First-principles data

formula & symmetry & case & method & remark & defect formation energy [eV] \\
\hline
GaAl₂P₃ & P3m1 & neutral P vacancy (next to 1 Al and 3 Ga), 24-atom supercell, elemental reference states & r2SCAN+D3(BJ) & doubtful: it includes the strain energy of another functional's geometry & 3.9 \\
Be₁₂Pd & I4/mmm & neutral Pd vacancy, 52-atom cell, Be-rich growth conditions & HSE06 & doubtful: it includes the strain energy of another functional's geometry & 3.2 \\
NaTaO3 & Cmcm & neutral O vacancy (site 3 of 3), 40-atom cell, from the pure elements & GGA-PBEsol & - & 6.1 \\
Ca₃Pt₃Cu & Cmcm & neutral Cu vacancy, 42-atom supercell, elemental reference states & GGA-PBEsol & - & 1.0 \\
Ca₂Pt₃AlGe₄ & P-4m2 & neutral Pt vacancy (8-fold site), 30-atom supercell, elemental reference states & HSE06 & doubtful: it includes the strain energy of another functional's geometry & 2.2 \\
rock-salt muriate of potash & Fm-3m & neutral Cl vacancy, 32-atom cell, K-rich growth conditions & LDA & - & 0.6 \\
AuAg14Bi & Amm2 & neutral Ag vacancy (site 5 of 7), 32-atom cell, from the pure elements & r2SCAN-L & doubtful: it includes the strain energy of another functional's geometry & 0.8 \\
TiRhCu2 & P4/mmm & neutral Cu vacancy, 32-atom cell, from the pure elements & r²SCAN & - & 1.1 \\
Zr10Ga6C & P-31m & neutral Zr vacancy (site 2 of 3), 34-atom cell, from the pure elements & r2SCAN+SOC & doubtful: it includes the strain energy of another functional's geometry & 2.6 \\
Ga₃As₂Sb & P-4m2 & neutral antisite Ga on the As sublattice (site 1 of 3), 24-atom supercell, elemental reference states & GGA-PBEsol & - & 1.5 \\
ordered In₀.₈₇₅Al₀.₁₂₅As₀.₃₇₅Sb₀.₆₂₅ & P3m1 & neutral Al self-interstitial, 48-atom supercell, elemental reference states & GGA-PBEsol & doubtful & 1.4 \\
LaAg₄Zn₈ & C2/m & neutral Zn self-interstitial, 26-atom supercell, elemental reference states & r²SCAN & - & -0.9 \\
Ta3Nb2TiC6 & P1 & neutral Nb vacancy (site 1 of 2), 24-atom cell, from the pure elements & GGA-PBEsol & doubtful: it relaxed to a cell whose proportions differ from the given one's by over 8% & 5.4 \\
Ge₂Si & P2₁ & neutral interstitial Li atom, 24-atom cell, Si-rich growth conditions & GGA-PBEsol & - & 0.5 \\
Hf₃Pd₄ & R-3 & neutral antisite Hf on the Pd sublattice (12-fold site), 28-atom cell, Hf-rich growth conditions & HSE06 & doubtful: it includes the strain energy of another functional's geometry & 1.7 \\
BaIn₂S₂Se₂ & Cccm & neutral Se vacancy, 28-atom supercell, elemental reference states & optB88-vdW & doubtful: it includes the strain energy of another functional's geometry & 2.4 \\